* GaPt$_4$Sc$_5$ (P4/mmm): SG4 density of states N(E) averaged over approximately E$_F$ ± 0.2 eV 0.622 states/eV per atom